First-principles data

We ran DFT-r2SCAN on the Σ3 (111)[1-10] symmetric tilt CSL boundary in CsCl-type RhAl with Al substituted by Ti (one solute atom per 0.61 nm²) (remark: not checked against measurements) and found that its minimum segregation energy over all sites, relative to a substitutional site in bulk RhAl (negative if bound) is -0.18 eV.